Computed values

baddeleyite (ZrO2), N_O–Ta_Zr pair, charge -1, spin 1/2, on the O site with 4 Zr at a mean 2.21 Å, about C1 symmetry, nucleus: Ta with 6 O at 2.06 to 2.26 Å and 1 N at 2.11 Å, part of the defect and with the most spin; r2SCAN on HSE06 geometries (remark: transition-metal guests' couplings missed their lab check; the orbital term is left out, and may be large; the isotropic part lacks core polarization; in a test radical the isotropic part was over 25% off the all-electron value); tantalum-181 axial hyperfine constant (A∥ − a)/2 54.5 MHz